First-principles data

Calculations on tetragonal AcNaOSe (space group P4/nmm) with hybrid DFT (HSE06) yield a theoretical direct band gap of 3.45 eV, a theoretical SOC-corrected band gap of 3.27 eV and a theoretical smallest direct gap including spin–orbit coupling (SOC) of 3.27 eV.
With DFT (r2SCAN), we obtain for orthorhombic SrLaGaO4 (strontium lanthanum gallate) (space group Cmcm) a theoretical direct band gap of 3.85 eV.
With hybrid DFT (HSE06), we obtain for triclinic NaO6Rb7Zn2 (space group P-1) a theoretical direct band gap of 3.08 eV and a theoretical SOC-corrected band gap of 3.07 eV.
With hybrid DFT (HSE06), we obtain for monoclinic F5O7V6 (space group Pm) a theoretical direct band gap of 0.77 eV.
Calculations on CrVO4-type thallium(III) phosphate with hybrid DFT (HSE06) yield a theoretical direct band gap of 2.92 eV, a theoretical SOC-corrected band gap of 2.54 eV and a theoretical smallest direct gap including spin–orbit coupling (SOC) of 2.94 eV.
With GW (G0W0@r2SCAN), we obtain for tetragonal CaCs2H4 (space group I4/mmm) a theoretical direct band gap of 5.62 eV, a quasi-particle pole strength at the valence band top of 0.78, a spectral weight of the quasiparticle peak at the CBM of 0.83, a theoretical SOC-corrected band gap of 5.60 eV and a theoretical smallest direct gap including spin–orbit coupling (SOC) of 5.62 eV.
With hybrid DFT (HSE06), we obtain for orthorhombic Gd2CuO4 (gadolinium cuprate) (space group Cmce) a theoretical direct band gap of 3.15 eV.
Calculations on Na2InVF6 (space group P1) with hybrid DFT (HSE06) yield a theoretical direct band gap of 3.32 eV.
With r2SCAN+rVV10, we obtain for orthorhombic Bi2CdK4 (space group C222_1) a theoretical direct band gap of 0.79 eV and a theoretical SOC-corrected band gap of 0.46 eV.
Calculations on Na2CdGe2S6 (space group Cc) with hybrid DFT (HSE06) yield a theoretical direct band gap of 3.43 eV and a theoretical SOC-corrected band gap of 3.43 eV.
With hybrid DFT (HSE06), we obtain for CuFeO3 (space group R-3) a theoretical direct band gap of 1.82 eV.
With r2SCAN+rVV10, we obtain for C17H13N3O (space group P-1) a theoretical direct band gap of 2.38 eV.
Calculations on monoclinic PuRbS4V (space group P2_1/m) with hybrid DFT (HSE06) yield a theoretical direct band gap of 1.62 eV.
Calculations on hexagonal AcN3Zn3 (space group P6_3/m) with hybrid DFT (HSE06) yield a theoretical direct band gap of 1.50 eV, a theoretical SOC-corrected band gap of 1.50 eV and a theoretical smallest direct gap including spin–orbit coupling (SOC) of 1.50 eV.
Calculations on triclinic GeSe3V (space group P-1) with r2SCAN+rVV10 yield a theoretical direct band gap of 0.66 eV.
With hybrid DFT (HSE06), we obtain for K3LiBe2H8 (space group P-3m1) a theoretical direct band gap of 6.24 eV and a theoretical SOC-corrected band gap of 5.74 eV.
With hybrid DFT (HSE06), we obtain for orthorhombic YbAl3CmO7 (space group Cmm2) a theoretical direct band gap of 1.15 eV.
Calculations on rhombohedral AcCaPTe (space group R3m) with hybrid DFT (HSE06) yield a theoretical direct band gap of 2.14 eV, a theoretical SOC-corrected band gap of 1.38 eV and a theoretical smallest direct gap including spin–orbit coupling (SOC) of 2.03 eV.
Calculations on Sn2GeSe3 (space group P3m1) with hybrid DFT (HSE06) yield a theoretical direct band gap of 0.34 eV, a theoretical SOC-corrected band gap of 0.24 eV and a theoretical smallest direct gap including spin–orbit coupling (SOC) of 0.24 eV.
With hybrid DFT (HSE06), we obtain for orthorhombic Ba2Bi2Sn (space group Cmc2_1) a theoretical direct band gap of 0.60 eV and a theoretical SOC-corrected band gap of 0.00 eV.
With hybrid DFT (HSE06), we obtain for Y2CBr2 (space group R-3m) a theoretical direct band gap of 1.66 eV and a theoretical SOC-corrected band gap of 1.55 eV.
Calculations on monoclinic NbRbSe4Sr (space group P2_1/m) with hybrid DFT (HSE06) yield a theoretical direct band gap of 2.43 eV and a theoretical SOC-corrected band gap of 2.39 eV.
With hybrid DFT (HSE06), we obtain for cubic F8PaTl3 (space group Pm-3m) a theoretical direct band gap of 4.42 eV, a theoretical SOC-corrected band gap of 4.25 eV and a theoretical smallest direct gap including spin–orbit coupling (SOC) of 4.25 eV.
Calculations on monoclinic BBaCeS4 (space group P2_1/m) with DFT (r2SCAN) yield a theoretical direct band gap of 1.00 eV.
With hybrid DFT (HSE06), we obtain for ZrRuRhAl (space group F-43m) a theoretical direct band gap of 0.23 eV, a theoretical SOC-corrected band gap of 0.18 eV and a theoretical smallest direct gap including spin–orbit coupling (SOC) of 0.18 eV.
With GW (G0W0@r2SCAN), we obtain for Sr3CaS4 (space group Cmmm) a theoretical direct band gap of 4.38 eV, a quasi-particle pole strength at the valence band top of 0.78, a spectral weight of the quasiparticle peak at the CBM of 0.83, a theoretical SOC-corrected band gap of 4.35 eV and a theoretical smallest direct gap including spin–orbit coupling (SOC) of 4.35 eV.
With r2SCAN+rVV10, we obtain for tetragonal Br4S9V4 (space group P4/nmm) a theoretical direct band gap of 0.93 eV.
With hybrid DFT (HSE06), we obtain for K2NaVCl6 (space group Fm-3m) a theoretical direct band gap of 3.11 eV.
With hybrid DFT (HSE06), we obtain for trigonal NaRhSe2 (space group P-3m1) a theoretical direct band gap of 1.80 eV and a theoretical SOC-corrected band gap of 1.54 eV.
Calculations on cubic Nd2O7Pt2 (space group Fd-3m) with GW (G0W0@r2SCAN) (remark: 4f levels left out) yield a theoretical direct band gap of 3.03 eV, a quasi-particle pole strength at the valence band top of 0.74, a spectral weight of the quasiparticle peak at the CBM of 0.77, a theoretical SOC-corrected band gap of 2.56 eV and a theoretical smallest direct gap including spin–orbit coupling (SOC) of 2.75 eV.
With hybrid DFT (HSE06), we obtain for tetragonal BaPa2Se5 (space group I4/mcm) a theoretical direct band gap of 0.58 eV.
With hybrid DFT (HSE06), we obtain for triclinic C7H14ClNS2Sn (space group P-1) a theoretical direct band gap of 4.55 eV, a theoretical SOC-corrected band gap of 4.54 eV and a theoretical smallest direct gap including spin–orbit coupling (SOC) of 4.54 eV.